Calculated properties

We ran r²SCAN on beryllium zinc arsenide (Be2Zn7As6) in P-1, No. 2 and found that its compression modulus is 69 GPa. When melanotekite (Pb2Fe2Si2O9) is calculated with r²SCAN+U, the calculated Eg is 2.56 eV.